Simulation summary

When BN (cubic, F-43m) is measured, the electron affinity is -0.3 eV. A sheet of rhombohedral boron nitride (4-layer slab) was studied in DFT (LDA) (remark: doubtful), where its electron affinity equals 2.2 eV.

The point defect Hf_Ni^× in tetragonal Ni4HfAs2 (space group P4_2/mnm) (28-atom host supercell, chemical potentials taken from the elemental phases) was studied in DFT-PBEsol, where its E_f equals 0.4 eV.

Within RPBE, a (001) slab of monoclinic SnGeO4 (space group P2_1/c) (4.9 Å thick) is found to have an electron affinity of 6.0 eV.

The point defect P_Si (site 1 of 3) in trigonal SnSiC2 (space group P3m1) (1 of 9 replaced) was studied in DFT-PBEsol (remark: doubtful: the moment doesn't fit the electron count, so bands are partly filled on this k-mesh), where its total spin magnetic moment of the cell equals 0.607 μ_B and its largest local magnetic moment (spin contribution) equals 0.033 μ_B.

The point defect Si_Bi (site 2 of 3) in a sheet of In2SbBi (1 of 6 replaced) was studied in DFT (LDA) (remark: doubtful: it includes the strain energy of another functional's geometry), where its energy of substitution equals 1.2 eV.

Within DFT-PBEsol, a (010) slab of monoclinic In2ZrHf (space group P2_1/m) (8.2 Å thick) is found to have a work function Φ of 4.1 eV.

A neutral Y-on-Ta antisite (site 2 of 2) in YScTa2O8 (space group P2) (24-atom cell) was studied in DFT-PBEsol, where its total spin magnetic moment of the cell equals 1.999 μ_B and its largest local magnetic moment (spin contribution) equals 0.313 μ_B.

The (11-20) surface of Al5P3N2 (space group R3m) (5.4 Å film) was studied in PET-MAD-S 1.6 (machine-learned potential), where its surface energy per unit area equals 0.8 J m⁻².

Within DFT-PBE, monoclinic Ge2BiSbTe5 (space group Cm) is found to have a separation of the closest pair of atoms of 2.752 angstrom.

monoclinic VTi2HfO8 (space group Pm) was studied in DFT (r2SCAN), where its largest local magnetic moment (spin contribution) equals 0.783 μ_B.

Within PET-OMat-S (machine-learned potential), the point defect F_i^× in LiF (lithium fluoride) (32-atom cell, Li-rich growth conditions) is found to have an E_f of 7.6 eV.

Within DFT-PBE, orthorhombic AlGaPN (space group I2_12_12_1) is found to have a volume per atom of 15 Å^3/atom.

The (010) surface of Fe2Co2PtNi (space group Amm2) (3.6 Å film) was studied in DFT-PBEsol, where its surface energy per unit area equals 2.7 J m⁻².

Within r²SCAN+D4, the point defect Te_As in wurtzite aluminum arsenide (1 of 24 replaced) (remark: doubtful: it includes the strain energy of another functional's geometry) is found to have an energy of substitution of 1.6 eV.

A neutral Sb-on-Bi antisite (site 2 of 4) in Bi2SbTe3 (space group P3m1) (36-atom cell, from the pure elements) was studied in PBE+D3(BJ), where its E_f equals 0.3 eV.

A (010) slab of monoclinic Ge2STe (space group Cm) (11.9 Å thick) was studied in optB86b-vdW (remark: doubtful: it includes the strain energy of another functional's geometry), where its surface energy per unit area equals 0.4 J m⁻².